a-SiO2 with an OH site density of 4.1 sites/nm², reaction O-H* + Ru(EtCp)2 → O-Ru(EtCp)* + EtCpH (Ru(EtCp)2 = bis(ethylcyclopentadienyl)ruthenium) at a full inhibitor layer of 2,2,6,6-tetramethyl-3,5-heptanedione (enol) (bound by Hthd + OH* → C11H19O2* + H2O; 1.4 per nm²), cell footprint 1.45 nm² / HSE06-D3(BJ)//r2SCAN+rVV10 (remark: not checked against measurements; one patch of a glass that a learned potential made; the reference layer relaxed to a lower form; the slab has a lower form) / ΔE‡ relative to the separated reactants 2.55 eV / surface reaction barrier starting from the adsorbed state 3.45 eV / reaction energy from the separated reactants to the adsorbed products 1.93 eV / net reaction energy with reactants and products at infinite separation 3.26 eV
Ge-for-Mo substitution in a freestanding 2H-phase MoTe2 monolayer / HSE06 (remark: a lower bound, as the guest's own compounds aren't counted; not checked against measurements) / formation energy in charge state 0, Mo-rich conditions, with Ge in equilibrium with diamond-structure Ge 3.45 eV / formation energy in charge state 0, Te-rich conditions, with Ge in equilibrium with diamond-structure Ge 2.45 eV